First-principles data

crystal & symmetry & theory & long-wavelength limit of the optical refractive index n$_∞$ & high-frequency relative permittivity & n(589 nm) & static electronic birefringence & Δn at 589 nm & Abbe number (ν$_d$) & measured \\
\hline
tetragonal potassium manganese trifluoride & I4/mcm, No. 140 & r2SCAN+U shifted to the HSE06 gap & 1.47 & 2.17 & 1.48 & 0.002 & 0.003 & 75 & KMnF3 (Pm-3m): electronic permittivity 2.07 (infrared reflection); KMnF3 (cubic, Pm-3m): refractive index 1.4472 (at 579.1 nm, 298 K) \\
(ClO$_2$)BF$_4$ & Cc, No. 9 & r2SCAN+rVV10 shifted to the HSE06 gap & 1.61 & 2.60 & 1.65 & 0.261 & 0.285 & 20 & - \\